low-density a-InGaZnO4 model with ρ = 5.24 g·cm⁻³, In atom (bonded to 5 O; 3.38 Å from the defect) at interstitial H (charge +1; as a hydroxyl; nearest metals Ga at 2.5 Å, Zn at 2.5 Å, Zn at 2.9 Å, In at 3.1 Å and In at 3.4 Å) by LAK on r²SCAN geometries (remark: such values missed their lab check, which had only other elements; a learned potential made the glass) => ¹¹⁵In quadrupolar coupling constant C_Q -363 MHz